According to DFT (r2SCAN), NbMoB2 (Pmc21) has a Nb-4d N(EF) per eV per Nb atom of 0.65, a Mo-4d N(EF) per eV per Mo atom of 0.81 and a B-2p N(EF) per eV per B atom of 0.11.